{"formula": "CaSc2In9", "sg": "#123", "case": "neutral Sc self-interstitial, 24-atom cell, from the pure elements", "xc": "DFT-PBEsol", "ΔEf [eV]": 1.99}
{"formula": "CsCuAs", "sg": "#12", "case": "neutral missing As atom, 36-atom cell, from the pure elements", "xc": "DFT (LDA)", "remark": "doubtful: it includes the strain energy of another functional's geometry", "ΔEf [eV]": 1.56}
{"formula": "Zn8S4Se3Te", "sg": "Pmm2", "case": "neutral S-on-Se antisite (site 2 of 2), 32-atom cell, from the pure elements", "xc": "DFT (LDA)", "remark": "doubtful: it includes the strain energy of another functional's geometry", "ΔEf [eV]": -0.36}
{"formula": "ZrSn3S5Se3", "sg": "#156", "case": "neutral Se on the Sn site (site 3 of 3), 36-atom cell, from the pure elements", "xc": "rVV10", "ΔEf [eV]": 1.59}
{"formula": "ZrCo4Pd", "sg": "#216", "case": "neutral Zr on the Pd site, 24-atom cell, from the pure elements", "xc": "r²SCAN+rVV10", "ΔEf [eV]": -0.71}
{"formula": "Pt3Ni2CuAl6", "sg": "#65", "case": "neutral Al on the Ni site, 24-atom cell, from the pure elements", "xc": "DFT-HSE06", "remark": "doubtful: it includes the strain energy of another functional's geometry", "ΔEf [eV]": 1.52}
{"formula": "HfPt6Cu", "sg": "#123", "case": "neutral missing Hf atom, 32-atom cell, from the pure elements", "xc": "PET-OMAD-S (machine-learned potential)", "ΔEf [eV]": 5.38}
{"formula": "LaIr2Zn2B", "sg": "#123", "case": "neutral missing La atom, 24-atom cell, from the pure elements", "xc": "r²SCAN+D3(BJ)-ATM", "ΔEf [eV]": 3.95}
{"formula": "In4GaAlN6", "sg": "R3", "case": "neutral In vacancy (site 2 of 2), 24-atom cell, from the pure elements", "xc": "DFT-PBEsol", "ΔEf [eV]": 6.04}
{"formula": "Ge5Si2C9", "sg": "#6", "case": "neutral missing C atom (site 1 of 9), 32-atom cell, from the pure elements", "xc": "PET-OMAD-S (machine-learned potential)", "ΔEf [eV]": -0.52}
{"formula": "SnPt3SSe7", "sg": "#156", "case": "neutral missing Se atom (site 5 of 7), 48-atom cell, from the pure elements", "xc": "DFT-r2SCAN", "remark": "doubtful: it includes the strain energy of another functional's geometry", "ΔEf [eV]": 2.06}
{"formula": "LaInAl", "sg": "#187", "case": "neutral Al on the In site, 36-atom cell, from the pure elements", "xc": "DFT-PBEsol", "remark": "doubtful: the cell's symmetry or starting geometry may have kept it from a lower structure", "ΔEf [eV]": 0.13}